DFT results

formula  system  theory  remark  result
tetragonal SrTiO3(001) (clean, SrO-terminated)  etch step *OH + *OH → *O + H2O(g) (H2O forming from OH and a neighbouring OH; once the site has reacted with 2 HCl), 1.21 nm² cell  r2SCAN+rVV10  not checked against measurements; the initial surface may have a lower form; the product is barely a minimum  reaction energy to the adsorbed products, before desorption 0.43 eV
elementary step Mo(NH2)F6* + H* → Mo(NH2)F5* + HF* on β-Mo2N(001) with mixed Mo/N termination  -  r2SCAN+rVV10//rev-vdW-DF2  this method puts whole depositions too far uphill; may include the slab's own magnetism  Δ_rE for separately adsorbed species 0.44 eV
the reaction WI* → W* + I* on Si-terminated tetragonal WSi2(112)  -  optB88-vdW//rev-vdW-DF2  this method puts whole depositions too far uphill  Δ_rE for separately adsorbed species 0.99 eV
reaction Ru(C6H6)(tmm)* + O* → Ru(cyclo[CCHCHCHCHCH])(tmm)* + OH* on Ru(0001)  tmm: trimethylenemethane  rev-vdW-DF2  this method puts whole depositions too far uphill  Δ_rE for separately adsorbed species -2.45 eV